[r2SCAN] GaInSe3 (R3c, no. 161), (11-20) slab, 13.6 Å thick film (remark: doubtful: it includes the strain energy of another functional's geometry): E_surf = -0.14 J m⁻²